DFT results

## In₆CuCo₅ [Cmmm, #65]
HSE06 results
remark: doubtful
volume: 16.4 Å³ per atom

## V₅Ta₄ [P-3m1, #164]
HSE06 results
remark: doubtful: it relaxed to a cell whose proportions differ from the given one's by over 8%
volume: 15.4 Å³ per atom

## FeNi6Zn [P4/mmm]
r2SCAN results
volume: 10.9 Å³ per atom

## HfTe [P-6m2]
OFR2 results
volume: 22.9 Å³ per atom

## Ta₂Ag₂Se₅S [Cm, #8], -2% axial strain in the [010] direction
r2SCAN results
volume: 20.8 Å³ per atom

## AgZrSc₄ [P4/mmm, #123], +2.4% (001) biaxial strain
PBEsol results
volume: 22.4 Å³ per atom

## FePtNi [Amm2]
PBEsol results
volume: 12.4 Å³ per atom

## C10H6Cl2AuI4N2 [P-1], -1% biaxial strain in the (001) plane
HSE06+D3(BJ) results
volume: 17.2 Å³ per atom

## Mn₂Gd₂O₇ [C2/m, #12], -1.2% axial strain in the [100] direction
PBEsol results
volume: 14.4 Å³ per atom

## Cu₇Ni₂ [P-31m, #162]
HSE06 results
volume: 11.5 Å³ per atom

## Ti3GaN2 [P63/mmc], at 5 GPa
MACE-MPA-0 (machine-learned potential) results
volume: 11.6 Å³ per atom

## NbSiC2 [R3m]
r2SCAN+rVV10 results
volume: 12.7 Å³ per atom

## FeCo2Al3 [P4/mmm]
PBEsol results
volume: 11.3 Å³ per atom

## LaGaAsBi [C222₁, #20], under an applied pressure of 0.5 GPa
r2SCAN results
volume: 26.5 Å³ per atom

## SnMgLi₂S₄ [Pc, #7]
PBEsol results
volume: 22.1 Å³ per atom

## Al₄Cu₅ [I4/mmm, #139], -1% axial strain in the [100] direction
r2SCAN results
volume: 12.8 Å³ per atom

## AlZn₂AgLa₄ [C2/m, #12], C2/m-type ordering
PBEsol results
volume: 25.8 Å³ per atom

## TaNbC2 [P-3m1], at 12 GPa
PBEsol results
volume: 12.4 Å³ per atom

## Ca4Zn2As2BiSb [Cm]
r2SCAN results
volume: 26.5 Å³ per atom

## ZrSnSSe3 [Cm], +1.6% biaxial strain in the (100) plane
rev-vdW-DF2 results
volume: 26.1 Å³ per atom

## calcium thiosilicate [P2₁/m, #11]
PET-OMat-S (machine-learned potential) results
volume: 22.7 Å³ per atom

## Zn₃Mg₃S₅Se [P1, #1], -2.4% axial strain in the [100] direction
r2SCAN results
volume: 21.4 Å³ per atom

## aluminum diboride [P6/mmm, #191], -2% axial strain in the [1-100] direction
HSE12 results
volume: 8.3 Å³ per atom

## CuTiNS [R-3m]
PET-OMat-S (machine-learned potential) results
volume: 13.0 Å³ per atom